Simulation summary

r2SCAN predicts that a dilute Sn solute in Cu3AsS4 (P-43m) (remark: it replaces As; with a chemical potential of -0.7 eV for the replaced atom) has a heat of solution with respect to the pure elemental solute of -2.02 eV.
r2SCAN gives the (101) surface of YRu4B4 (I41/acd) (ending in B over Ru, Ru and B and, on the other side, ending in YB over B) a γ_avg of 2.48 J/m² and a mean direction-averaged surface stress (tensile positive) of 2.0 N/m.
r2SCAN predicts that a (010) slab of F5GaMg (C2221, No. 20) (top layer a half layer of F, then Ga) has a surface energy γ of 0.86 J/m².
r2SCAN with HSE06 band edges gives a Sb_Ge center in γ-germanium(IV) nitride (Fd-3m, No. 227) (16d site (0.5, 0.5, 0.5), in equilibrium with the host's decomposition products) a midgap formation energy of 1.53 eV.